Ba₂AgGa₄Ge₃ in P-4m2 was studied in hybrid DFT (HSE06), where its density of states N(E) averaged over approximately E_F ± 0.4 eV equals 0.288 states/eV per atom.
A freestanding sheet of Ta₂Cr₂O₁₁ in R-3m (1 layer) was studied in r2SCAN+D3(BJ) (remark: doubtful), where its m_h* (harmonic average over directions) equals 1.472 mₑ.
NbCo₂Cu in Fm-3m was studied in AM05, where its density of states N(E) averaged over approximately E_F ± 0.4 eV equals 0.622 states/eV per atom.
Within vdW-DF-cx, Mg2Ag3In in P-3m1 is found to have a density of states N(E) averaged over approximately E_F ± 0.2 eV of 0.235 states/eV per atom.
Ru₅Pt in P-6m2 was studied in hybrid DFT (HSE06), where its theoretical bandgap equals 0.00 eV.
Within optB88-vdW, a thin film exposing the (100) face of Sc₄Ga₂O (about 8 Å thick (on the ordered crystal's own axes), with Al for the outermost Sc) is found to have an E_vac − E_F of 3.59 eV.
Within HSEsol, Sc₄AgZn₅ (110) in P4/mmm (9.3 Å film) is found to have a theoretical bandgap of 0.00 eV.
AgAl (100) in P4/nmm (5.7 Å film) was studied in hybrid DFT (HSE06) (remark: doubtful: it includes the strain energy of another functional's geometry), where its surface energy equals 0.98 J m-2.
Within DFT (PBEsol), D019 Fe₃Ge (10-11) in P6₃/mmc (12.0 Å film) is found to have a density of states N(E) averaged over approximately E_F ± 0.2 eV of 0.843 states/eV per atom, a spin polarisation of the electronic states near the Fermi level of -25.28 % and a largest local magnetic moment (spin contribution) of 2.453 μB.
The Ta_{Hf} defect (next to 3 N) in Hf₃Zr₃CN₃ in Cm (1 in 9) was studied in hybrid DFT (HSE06), where its density of states N(E) averaged over approximately E_F ± 0.4 eV equals 0.305 states/eV per atom.
ordered PtGe₀.₅Sn₀.₅ (001) in Pmmn (13.7 Å film) was studied in DFT (r2SCAN), where its average nearest-neighbor distance equals 2.581 Å, its height difference between the highest and lowest nuclei in the film equals 12.45 Å and its shortest interatomic distance equals 2.489 Å.
The (11-20) surface of GdCuGe in P63/mmc (6.3 Å film) was studied in hybrid DFT (HSE06), where its magnetization M equals 2.50 μB per atom.
KFeMo₂O₈ (10-10) in P-3m1 (4.9 Å film) was studied in DFT (PBEsol), where its largest local magnetic moment (spin contribution) equals 1.043 μB.
Within DFT (r2SCAN), the Ta_{Ni} defect in barium nickel trioxide in P6₃mc (1 in 6) is found to have a net spin magnetization integrated over the cell of 1 μB and a largest local magnetic moment (spin contribution) of 0.833 μB.
Within DFT (PBEsol), Al3PAs2 in Cmc21 is found to have a volume of 22.1 A^3/atom.
Within PET-OMat-S (machine-learned potential), the Co_{Ga} defect in MAX-phase Mo₂GaC (1 in 8) is found to have an energy of substitution of 1.23 eV.